Formula & Symmetry & Theory & Remark & E_f [eV atom⁻¹] \\
\hline
ZrBaS₃ & Cmmm & PET-OMat-S (machine-learned potential) & - & -1.79 \\
Fe₄Cs₂Se₃S & Amm2 & SevenNet-l3i5 (machine-learned potential) & - & -0.54 \\
SrCaNBr & P-3m1 & SG4 & - & -1.35 \\
HfSe & P6₃/mmc & HSE06 & doubtful: it includes the strain energy of another functional's geometry & -1.21 \\
MgCdHgSe3 & Cm & r²SCAN-L & doubtful: it includes the strain energy of another functional's geometry & -0.75 \\
SnCuLaS₃ & P2₁/m & HSE06 & - & -1.21 \\
BeMg3SeS3 & Cm & PET-OMat-S (machine-learned potential) & - & -1.21 \\
InCu₂Ba₂ & Immm & PET-OMat-S (machine-learned potential) & doubtful: it relaxed to a cell whose proportions differ from the given one's by over 8% & -0.15 \\
Al₃GaAsSb₃ & Amm2 & N12 & - & -0.08 \\
AuZr₂As₄ & P-4m2 & PET-OMat-S (machine-learned potential) & - & -0.67 \\
Eu₄SSe₂Te & Cmmm & SevenNet-0 (machine-learned potential) & - & -1.97 \\
Pd₂Mo & R-3m & RPA@r²SCAN & - & -0.01 \\
La₆N₂Se₃S & C2 & BLYP & doubtful: it includes the strain energy of another functional's geometry & -1.88 \\
Sn₃PtLa & I4mm & HSE06 & - & -0.75 \\
AlTaZrC & P6₃mc & BEEF-vdW & - & -0.64 \\
Ta2VAlN2 & P4/nmm & r2SCAN & - & -0.81 \\
Ga3AlP4 & Pmm2 & r2SCAN & - & -0.58 \\
Al3PAs2 & P3m1 & rev-vdW-DF2 & doubtful: it includes the strain energy of another functional's geometry & -0.54 \\
GaY₂Te & R-3m & r2SCAN & - & -1.14 \\
Ru₃Nb & I4/mmm & AM05 & doubtful: it includes the strain energy of another functional's geometry & -0.06 \\
Sn₂Cd₃BaO₈ & Pm & HSE06 & doubtful: it includes the strain energy of another functional's geometry & -1.55 \\
Sb4Se4Br3Cl & Cm & r²SCAN+D3(BJ)-ATM & - & -0.55 \\
BiFrBr₆ & R-3 & r²SCAN+rVV10 & - & -1.04 \\
Sn₂Rh₃Y & P6mm & SOGGA & - & -0.70 \\
AlInTe₂ & Cc & PBEsol & - & -0.29 \\
AlGaY₂ & P4/mmm & LDA & - & -0.56 \\
Zr₂BTe & P6₃/mmc & LDA & - & -0.89 \\
ZrTa₃C₄ & P-6m2 & PET-MAD-S 1.6 (machine-learned potential) & - & -0.67 \\
Y4RuCo & I422 & optB88-vdW & - & -0.26 \\
Al₄Ga₂P₃Sb₃ & P3m1 & PBEsol & - & -0.21 \\
Ta₂SrO₆ & P4/mmm & mBEEF & - & -3.22 \\
MgBe2ZnS4 & P-42m & PET-OMat-S (machine-learned potential) & - & -1.04 \\